First-principles data

| Crystal | Symmetry | Case | Functional | Result |
|---|---|---|---|---|
| ordered Cd0.8Hg0.2S | R3m | (11-20) slab, 4.1 Å film | r²SCAN | γ_surf 0.3 J m⁻² |
| ordered Mg0.5Zn0.5O | R-3m | (10-10) slab, 3.5 Å film | HSE06+D3(BJ) | electron affinity (EA) 3.5 eV |